Computed values

We ran GFN1-xTB (tight binding) on CaTi4Se8 [R-3m] (remark: doubtful: it relaxed to a cell whose proportions differ from the given one's by over 8%) and found that its DOS within ~0.4 eV of EF is 1.097 states/eV per atom.
When Fe₆PtGe [P4/mmm] is calculated with SevenNet-l3i5 (machine-learned potential) (remark: doubtful: it relaxed to a cell whose proportions differ from the given one's by over 8%), the ΔEf is -0.16 eV per atom.
We ran PBE on ZnAl₂P₂I₂ [C2] and found that its ΔEf is -0.36 eV per atom.
We ran LDA on Mn₃IrAl₃Sn [P-6m2] (-1.6% (0001) biaxial strain) and found that its net spin moment is 0.63 μB/atom.